Simulation summary

the gas-phase ligand exchange MoBr4 + SiH2I2 → MoBr3I + SiH2BrI
functional: r2SCAN-D4//ωB97X-D3(BJ)
remark: not checked against measurements
transition-state enthalpy relative to the separated reactants at 298 K for the triplet pathway: 66.7 kJ/mol

the gas-phase protolysis NbCl4I + HI → NbCl3I2 + HCl
functional: ωB97M-V//ωB97X-D3(BJ)
remark: this method missed its lab check on activation energies
enthalpy of the singlet transition state relative to the separated reactants at 298 K: 32.9 kJ/mol

gas-phase reaction HfI4 + Si(OH)(CH3)(OSiH3)2 → Hf(OSi(CH3)(OSiH3)2)I3 + HI, second reactant: a molecular model of a silanol beside a methyl; surface modeled: a low-k organosilicate
functional: r2SCAN-D4//ωB97X-D3(BJ)
remark: not checked against measurements; another of the model's groups binds in the highest saddle, which may lie too low
enthalpy of the singlet transition state relative to the separated reactants at 298 K: -15.9 kJ/mol

the gas-phase oxidative addition Mo(CH2CHCH2)Cp(CO) + CH4 → MoH(CH2CHCH2)(CH3)Cp(CO)
functional: ωB97M-V//ωB97X-D3(BJ)
remark: this method missed its lab check on activation energies
enthalpy of the singlet transition state relative to the separated reactants at 298 K: 41.8 kJ/mol

gas-phase ligand exchange MoCp(CO)2(NO) + Al(CH3)3 → Mo(CH3)(CO)2(NO) + Al(CH3)2Cp
functional: ωB97M-V//ωB97X-D3(BJ) (ωB97X-V for some structures)
remark: not checked against measurements; the saddle lies below the separated products
enthalpy of the singlet transition state relative to the separated reactants at 298 K: 189.7 kJ/mol

the gas-phase protolysis Ru(OH)F4 + H2O → Ru(OH)2F3 + HF
functional: PBE0-D3(BJ)//ωB97X-D3(BJ)
remark: the same calculation in ωB97M-V missed its lab check on activation energies; the saddle lies below the separated products
activation enthalpy ΔH‡ at 298 K (quartet pathway, relative to isolated reactants): -53.0 kJ/mol

formation of IrH2(OH)(PF3)3 from IrH(PF3)3 and H2O by gas-phase oxidative addition
functional: r2SCAN-D4//ωB97X-D3(BJ)
remark: the same calculation in ωB97M-V missed its lab check on activation energies
enthalpy of the singlet transition state relative to the separated reactants at 298 K: 78.8 kJ/mol

gas-phase conversion of MoO2I2 to MoO2(OOH)I via protonolysis by H2O2 with release of HI
functional: r2SCAN-D4//ωB97X-D3(BJ)
remark: the same calculation in ωB97M-V missed its lab check on activation energies
enthalpy of the singlet transition state relative to the separated reactants at 298 K: 22.0 kJ/mol